First-principles data

## cubic AlSb(100) surface (F-43m), relaxed 1×1 slab, t = 18.5 Å, layer spacing d = 1.54 Å at the cut, as-cleaved Al/Sb surfaces, uppermost Sb on the Sb surface
r²SCAN results
remark: the clean faces are a reconstruction, which may need heat to form; may depend on the slab's thickness
out-of-plane displacement Δz from the bulk site (positive outward): 0.01 Å
lateral atomic relaxation from the bulk-truncated position: 0.01 Å
net Bader charge: -0.90 e
minimum Sb-Al distance: 2.67 Å

## GaSb (F-43m) with a substitutional carbon concentration of 1.1×10²¹ cm⁻³ (6.25% of the gallium sublattice), neutral dopants in a periodic supercell, lattice constants fixed at the undoped r2SCAN+rVV10 values, without SOC
HSE06 on r²SCAN geometries results
remark: not checked against measurements; its carriers are neither clearly free nor bound; the conduction band edge is ill-defined
majority-spin energy shift due to doping of the lowest-lying state of the split conduction band bottom: -1.025 eV
share of spectral weight held by the lowest level resulting from the splitting of the majority-spin CBM: 51 %
doping-induced shift of the second-lowest sublevel of the split conduction band edge (majority spin): 0.519 eV
spectral weight of the second-lowest level into which the conduction band edge splits, majority spin: 32 %
doping-induced energy shift of the 3rd-lowest sublevel of the split conduction band edge, majority spin: 0.987 eV
majority-spin weight of the third-lowest level split from the CBM: 13 %